Calculated properties

| Compound | Symmetry | Theory | Remark | Energy of mixing from V2O3 and Sc2O3 in the R-3c structure [meV/atom] |
|---|---|---|---|---|
| ScVO3 | R3c | BLYP | doubtful: it includes the strain energy of another functional's geometry | 17.41 |